Computed values

InGaZnO4 (amorphous, low density, 5.53 g/cm³), O atom (bonded to 1 In, 1 Ga and 1 Zn; 3.14 Å from the defect) at interstitial H (charge +1; as a hydroxyl; nearest metals Zn at 2.4 Å, Ga at 2.5 Å, Ga at 2.5 Å, In at 2.6 Å and In at 3.0 Å) by HSE06 on r2SCAN geometries (remark: such values missed their lab check; a learned potential made the glass) => ¹⁷O QCC (C_Q) 6.04 MHz